With r²SCAN+rVV10 on rescaled r²SCAN geometries, we obtain for O_i migration in ZrB2 in P6/mmm (remark: not checked against measurements) a diffusion barrier in the (001) plane without zero-point correction of 1.05 eV and an activation energy for migration in the (001) plane including r2SCAN zero-point energy of 1.02 eV.

With r²SCAN, we obtain for C migration by the interstitial mechanism in NbN in P-6m2 (at rest C takes a site of N and pushes that atom out) (remark: not checked against measurements) a diffusion barrier in the (001) plane without zero-point correction of 2.16 eV and a zero-point-corrected activation energy for migration in the (001) plane of 2.10 eV.

Calculations on He_i migration in Ni2Al3 in P-3m1 with r²SCAN (remark: not checked against measurements) yield a diffusion barrier in the (001) plane without zero-point correction of 2.41 eV and a zero-point-corrected activation energy for migration in the (001) plane of 2.36 eV.